Formula; Space group; System; Theory; Result
Bi2Sb4SeTe8; -; ultrathin sheet; r2SCAN; "lattice parameter a 4.303 Å; unit cell dimension b 11.40 Å; z_max − z_min of the atomic positions 7.508 Å"
HfTa2AlC2; P63/mmc, #194; Ti on the Hf site, 25% Ti; r2SCAN; "lattice parameter a 3.132 Å; c-axis lattice parameter 19.09 Å; average bond length at the dopant site (6 nearest neighbors) 2.210 Å; relative change in mean atomic volume -1.397 %"
Ag2MnGeS4; I-4, #82; -; r2SCAN; "lattice parameter a 5.734 Å; c-axis lattice parameter 10.74 Å"
ordered Hf0.5ZrTi0.5N; Amm2, #38; S on the N site (next to 2 Hf, 2 Ti and 2 Zr), 1 in 8; r2SCAN; "lattice parameter a 3.270 Å; unit cell dimension b 7.774 Å; c-axis lattice parameter 7.327 Å; average bond length at the dopant site (6 nearest neighbors) 2.403 Å; relative change in mean atomic volume 3.636 %"
Hf2GaBi3; P-4m2, #115; -; r2SCAN; "lattice parameter a 4.045 Å; c-axis lattice parameter 8.834 Å"
CdCo2F6; P-31m, #162; Al on the Co site, 1 in 6; r2SCAN; "lattice parameter a 5.226 Å; c-axis lattice parameter 4.797 Å; average bond length at the dopant site (6 nearest neighbors) 1.817 Å; relative change in mean atomic volume -0.854 %"
ordered Cd0.5Zn0.5S; Cm, #8; Hg on the Cd site (site 1 of 2), 1 in 8; r2SCAN; "lattice parameter a 13.17 Å; unit cell dimension b 3.954 Å; c-axis lattice parameter 6.951 Å; average bond length at the dopant site (4 nearest neighbors) 2.556 Å; relative change in mean atomic volume 0.138 %"
Hf3Nb6Al5Hg; Amm2, #38; middle pair; r2SCAN; "lattice parameter a 10.43 Å; unit cell dimension b 10.23 Å; c-axis lattice parameter 10.24 Å; minimum distance between the two mercury atoms 3.115 Å"
Pd13Te3; Fd-3m, #227; S on the Te site (site 2 of 2), 1 in 6; r2SCAN; "lattice parameter a 12.72 Å; average bond length at the dopant site (8 nearest neighbors) 2.574 Å; relative change in mean atomic volume -1.457 %"
HfNi2Si2; I4/mmm, #139; Ge on the Ni site, 1 in 10; r2SCAN; "lattice parameter a 3.716 Å; c-axis lattice parameter 9.800 Å; average bond length at the dopant site (4 nearest neighbors) 2.420 Å; relative change in mean atomic volume 1.441 %"
Ga3Al2BAs6; P3m1, #156; Ge on the Al site (site 1 of 2), 1 in 6; r2SCAN; "lattice parameter a 3.927 Å; c-axis lattice parameter 19.31 Å; average bond length at the dopant site (4 nearest neighbors) 2.486 Å; relative change in mean atomic volume 0.662 %"
AgHg2GaSe4; I-42m, #121; In on the Hg site, 1 in 8; r2SCAN; "lattice parameter a 6.115 Å; c-axis lattice parameter 11.76 Å; average bond length at the dopant site (4 nearest neighbors) 2.645 Å; relative change in mean atomic volume 0.978 %"
MnPt2Se6; -; sheet; r2SCAN; "lattice parameter a 3.665 Å; unit cell dimension b 18.94 Å; z_max − z_min of the atomic positions 2.735 Å"
Ga3Al5N7P; P3m1, #156; Er on the Al site (site 2 of 5), 1 in 15; PBEsol; "lattice parameter a 3.235 Å; c-axis lattice parameter 21.19 Å; average bond length at the dopant site (4 nearest neighbors) 2.230 Å; relative change in mean atomic volume 2.117 %"
Ru2O5; C2/m, #12; -; r2SCAN; "lattice parameter a 9.425 Å; unit cell dimension b 3.852 Å; c-axis lattice parameter 5.990 Å"
Cd2HgS3; P1; Bi substituting for Cd (site 2 of 3), 1 in 12; r2SCAN; "lattice parameter a 5.944 Å; unit cell dimension b 7.270 Å; c-axis lattice parameter 8.413 Å; average bond length at the dopant site (4 nearest neighbors) 2.716 Å; relative change in mean atomic volume 2.505 %"